Simulation summary

CuO (Pbam) by r2SCAN+U -> largest local moment 0.64 Bohr magnetons, magnetisation μ_0M 0.00 T, magnetic energy difference ΔE = E_other − E_FM (lowest-energy other order) -50 meV per magnetic atom [experiment: CuO (C2/c): ordered moment = 0.65 μB (for Cu)]
IrN2O7 (P1) by r2SCAN+rVV10 (remark: the magnetic order is undecided) -> largest local moment 0.58 Bohr magnetons, magnetisation μ_0M 0.06 T, abs((N_↑ − N_↓)/(N_↑ + N_↓)) at E_F 1 %, magnetic energy difference ΔE = E_other − E_FM (lowest-energy other order) -1 meV per magnetic atom
TiTa2AgZnSn2Ge (Pmm2) by DFT-r2SCAN -> largest local moment 0.67 Bohr magnetons, magnetisation μ_0M 0.00 T, abs((N_↑ − N_↓)/(N_↑ + N_↓)) at E_F 0.00 %, magnetic energy difference ΔE = E_other − E_FM (lowest-energy other order) -20 meV per magnetic atom
Ti5Mn4 (I4/mmm) by DFT-r2SCAN -> largest local moment 2.27 Bohr magnetons, magnetisation μ_0M 0.14 T, abs((N_↑ − N_↓)/(N_↑ + N_↓)) at E_F 77 %
Cr3Pt (Pm-3n) by DFT-r2SCAN -> largest local moment 2.64 Bohr magnetons, magnetisation μ_0M 0.00 T, abs((N_↑ − N_↓)/(N_↑ + N_↓)) at E_F 0.00 %, magnetic energy difference ΔE = E_other − E_FM (lowest-energy other order) -394 meV per magnetic atom
Mo2Mn2ZnAl2B2 (Cmmm) by DFT-r2SCAN -> largest local moment 3.46 Bohr magnetons, magnetisation μ_0M 0.00 T, abs((N_↑ − N_↓)/(N_↑ + N_↓)) at E_F 0.00 %, magnetic energy difference ΔE = E_other − E_FM (lowest-energy other order) -36 meV per magnetic atom
Y4TiSb5 (P-3m1) by r2SCAN+rVV10 (remark: the magnetic order is undecided) -> largest local moment 0.21 Bohr magnetons, magnetisation μ_0M 0.00 T, abs((N_↑ − N_↓)/(N_↑ + N_↓)) at E_F 0.00 %, magnetic energy difference ΔE = E_other − E_FM (lowest-energy other order) -1 meV per magnetic atom
NiCoMoS4 (Pmm2) by r2SCAN+rVV10 -> largest local moment 2.04 Bohr magnetons, magnetisation μ_0M 0.10 T, abs((N_↑ − N_↓)/(N_↑ + N_↓)) at E_F 52 %, magnetic energy difference ΔE = E_other − E_FM (lowest-energy other order) 6 meV per magnetic atom